DFT results

amorphous Si69Al20Zr11 oxynitride with 31% N | r2SCAN+rVV10 (remark: a learned potential made the glass) | Cahill minimum lattice thermal conductivity at 300 K 1.3 W/(m·K) | high-temperature minimum thermal conductivity (Cahill model) 1.6 W/(m·K) | P-wave velocity VP 7.23 km s⁻¹ | S-wave velocity 4.13 km s⁻¹
amorphous Sb35Se30As20Sn15 | r2SCAN+rVV10 (remark: a learned potential made the glass; its conductivities tend to be high) | Cahill minimum lattice thermal conductivity at 300 K 0.31 W/(m·K) | high-temperature minimum thermal conductivity (Cahill model) 0.32 W/(m·K) | P-wave velocity VP 2.59 km s⁻¹ | S-wave velocity 1.40 km s⁻¹
amorphous C0.667H0.333 (1.8 g/cc) | r2SCAN+rVV10 (remark: a learned potential made the glass) | Cahill minimum lattice thermal conductivity at 300 K 1.8 W/(m·K) | high-temperature minimum thermal conductivity (Cahill model) 2.8 W/(m·K) | P-wave velocity VP 9.25 km s⁻¹ | S-wave velocity 5.29 km s⁻¹
amorphous Se53S24Ge23 | r2SCAN+rVV10 (remark: a learned potential made the glass; its conductivities tend to be high) | Cahill minimum lattice thermal conductivity at 300 K 0.26 W/(m·K) | high-temperature minimum thermal conductivity (Cahill model) 0.26 W/(m·K) | P-wave velocity VP 2.17 km s⁻¹ | S-wave velocity 1.18 km s⁻¹
amorphous Sb42As11Se47 | r2SCAN+rVV10 (remark: a learned potential made the glass; its conductivities tend to be high) | Cahill minimum lattice thermal conductivity at 300 K 0.27 W/(m·K) | high-temperature minimum thermal conductivity (Cahill model) 0.28 W/(m·K) | P-wave velocity VP 2.32 km s⁻¹ | S-wave velocity 1.24 km s⁻¹
amorphous WO3-doped In2O3 (18.2 mol% WO3) | r2SCAN+rVV10 (remark: a learned potential made the glass) | Cahill minimum lattice thermal conductivity at 300 K 0.85 W/(m·K) | high-temperature minimum thermal conductivity (Cahill model) 0.94 W/(m·K) | P-wave velocity VP 4.74 km s⁻¹ | S-wave velocity 2.35 km s⁻¹
amorphous Al2O3-SiO2-Bi2O3 (molar ratio 56.8:30.5:12.7) | r2SCAN+rVV10 (remark: a learned potential made the glass) | Cahill minimum lattice thermal conductivity at 300 K 1.1 W/(m·K) | high-temperature minimum thermal conductivity (Cahill model) 1.3 W/(m·K) | P-wave velocity VP 5.86 km s⁻¹ | S-wave velocity 3.25 km s⁻¹
amorphous Zn40Ga24Si21Sn15 oxide | r2SCAN+rVV10 (remark: a learned potential made the glass) | Cahill minimum lattice thermal conductivity at 300 K 0.95 W/(m·K) | high-temperature minimum thermal conductivity (Cahill model) 1.1 W/(m·K) | P-wave velocity VP 5.13 km s⁻¹ | S-wave velocity 2.63 km s⁻¹
amorphous Ta2O5-BaO (molar ratio 72.4:27.6) | r2SCAN+rVV10 (remark: a learned potential made the glass) | Cahill minimum lattice thermal conductivity at 300 K 0.67 W/(m·K) | high-temperature minimum thermal conductivity (Cahill model) 0.71 W/(m·K) | P-wave velocity VP 3.72 km s⁻¹ | S-wave velocity 2.04 km s⁻¹
amorphous Te54Ge46 | r2SCAN+rVV10 (remark: a learned potential made the glass; its conductivities tend to be high) | Cahill minimum lattice thermal conductivity at 300 K 0.31 W/(m·K) | high-temperature minimum thermal conductivity (Cahill model) 0.31 W/(m·K) | P-wave velocity VP 2.61 km s⁻¹ | S-wave velocity 1.41 km s⁻¹
amorphous C0.81H0.19 (2.298 g/cc) | r2SCAN+rVV10 (remark: a learned potential made the glass) | Cahill minimum lattice thermal conductivity at 300 K 1.9 W/(m·K) | high-temperature minimum thermal conductivity (Cahill model) 4.0 W/(m·K) | P-wave velocity VP 12.4 km s⁻¹ | S-wave velocity 7.24 km s⁻¹
amorphous Hf78Y22 oxynitride with 33% N | r2SCAN+rVV10 (remark: a learned potential made the glass) | Cahill minimum lattice thermal conductivity at 300 K 0.91 W/(m·K) | high-temperature minimum thermal conductivity (Cahill model) 1.0 W/(m·K) | P-wave velocity VP 4.90 km s⁻¹ | S-wave velocity 2.58 km s⁻¹